the fcc Cu(001) / Al-terminated CsCl-type RuAl(001) junction (listed from the bottom up, matched at 13:10 surface cells, strained by up to 1.7%, each crystal's close-packed rows turned from the last one's by 15°) was studied in LAK + Landauer transport (remark: the same calculation in r2SCAN missed its lab check on sharp joins of pure metals; an idealized interface), where its Sharvin-corrected specific resistance equals 1.10 fΩ m², its mean electron reflection probability for incidence from the lower Cu equals 53.7 %, its mean reflection probability, electrons incident from upper RuAl equals 58.0 % and its areal Landauer conductance equals 0.5071 ×10¹⁵ S/m².
Within HSE06 (partly with r2SCAN force constants) + T-matrix and Boltzmann transport, a substitutional Hf impurity at the Al site in B3 AlAs (defects of charge +1 at 1 × 10²⁰ cm⁻³, no scattering by free electrons or holes) (remark: the same calculation in r2SCAN missed its lab check on dopants that give free carriers) is found to have a κ<sub>L</sub> (300 K, defect mass perturbation only) of 33.0 W/mK.
Within ωB97M-V//r2SCAN+rVV10, the reaction Sc* + 3 Hacac(g) → Sc vacancy holding 3 H + Sc(acac)3(g) at a top Sc atom (originally bonded to 5 O) on bare bixbyite Sc2O3(111) (1.67 nm² cell) (remark: r2SCAN+rVV10 missed its lab check on which materials etch; the last uptake includes an O atom's return to its site) is found to have an overall reaction energy, normalised to the number of atoms removed of -1.60 eV.
the N_O defect in a-In-Ga-Zn-O with a cation ratio of In:Ga:Zn = 1:3:2 (at an O site with original bond lengths of 1.86, 1.87 and 2.19 Å (Ga–O) and 2.30 Å (In–O)) was studied in DFT (r2SCAN) (remark: a learned potential made the glass; not checked against measurements, and a related check on crystals missed; the RPA puts such levels lower in energy; one site in one model; includes a lasting rearrangement of the glass), where its trap depth E<sub>c</sub> − E<sub>t</sub> (+1/−1) equals 0.77 eV.
the reaction [NbOF<sub>3</sub>(H<sub>2</sub>O)<sub>2</sub>] + HF ⇌ [NbF<sub>4</sub>(OH)(H<sub>2</sub>O)] + H<sub>2</sub>O in aqueous solution was studied in ωB97M-V/SMD//B3LYP-D4 with no outer waters (remark: not checked against measurements, and ωB97M-V/SMD's mean absolute error on binding constants is 8.1 log units), where its log_10 K (25 °C) equals 2.2 and its standard Gibbs energy of reaction (Δ<sub>r</sub>G°) at 25 °C equals -12.5 kJ/mol.
the polar dissociation of an isolated WF<sub>5</sub>(NH<sub>2</sub>) molecule to WF<sub>5</sub>⁺ and NH<sub>2</sub>⁻ by electron impact was studied in r2SCAN-D4//ωB97X-D3(BJ) (remark: not checked against measurements), where its thermodynamic energy threshold E<sub>thr</sub> at 0 K equals 11.71 eV.
Within DFT-PBEsol, an adsorbed indium cluster of 2 atoms on the clean Ta-terminated θ-TaN(0001) surface (lowest-lying isomer found, unreacted with the support) (remark: the same calculation in r2SCAN+rVV10 missed its lab check) is found to have a per-atom dissociation energy of the supported cluster into isolated adatoms of 0.17 eV, an E_(N−1) + E<sub>1</sub> − E<sub>N</sub> (adsorbed clusters and isolated adatom) of 0.33 eV and a cluster binding energy per atom with respect to atoms in vacuum (> 0 if bound) of 3.50 eV.
An O atom (bonded to 2 Ga and 1 Zn; 3.46 Å from the defect) at an O vacancy (charge 0; the missing O was bonded to 1 Ga and 2 Zn; nearest metals Zn at 1.6 Å, Ga at 1.7 Å, Zn at 1.8 Å, Zn at 2.7 Å and Zn at 3.3 Å) in a-InGaZnO<sub>4</sub> was studied in DFT (r2SCAN) (remark: such values missed their lab check; a learned potential made the glass), where its nuclear quadrupole coupling constant C_Q of ¹⁷O equals 4.67 MHz and its quadrupole asymmetry parameter η equals 0.64.
initially bare β-Si3N4(10-10), after adsorbing 13.6 Cl per nm² (1.32 nm² cell) was studied in r2SCAN+rVV10 (remark: a rebuilt layer, which a real surface needn't reach), where its number of back bonds broken in the simulation cell equals 18.
A Zn atom (neighbours O at 1.93, 1.97 and 2.06 Å; nearest metal Ga at 2.97 Å; 1.91 Å from the defect) at an O vacancy (charge +1; the missing O was bonded to 1 Ga and 3 Zn; nearest metals Ga at 1.8 Å, Zn at 1.9 Å, Zn at 2.3 Å, Zn at 2.7 Å and Zn at 3.0 Å) in a-In–Ga–Zn–O with cation ratio In:Ga:Zn = 1:3:6 was studied in LAK on r2SCAN geometries (remark: a learned potential made the glass; this form is never the stable one in HSE06), where its N<sub>s</sub>↑ − N<sub>s</sub>↓ in the atom's PAW sphere equals 0.027 electrons, its l = 1 projected spin population in the atom's PAW augmentation sphere equals 0.037 electrons and its d-orbital spin population in the atom's PAW sphere equals 0.013 electrons.
CH<sub>3</sub>NCH<sub>2</sub>CHN(CH<sub>2</sub>)CH<sub>3</sub>(ads) → CH<sub>3</sub>NCH<sub>2</sub>CH(ads) + CH<sub>3</sub>NCH<sub>2</sub>(ads) on mixed-terminated (Ni/Si) NiSi(111) was studied in rev-vdW-DF2 (remark: not checked against measurements), where its surface reaction energy ΔE, each adsorbate in its own cell equals -1.42 eV.
Within DFT (LDA), wurtzite AlN with Ca on 8.33% of the cation sites and Hf on 8.33% of the cation sites ((0001) film at -1% biaxial strain, one quasi-random Al40Ca4Hf4N48 cell, single domain) (remark: the same calculation in r2SCAN+rVV10 missed its lab check) is found to have a piezoelectric charge constant d<sub>33</sub>,f of a clamped film, perpendicular to the film plane of 5.47 pm/V.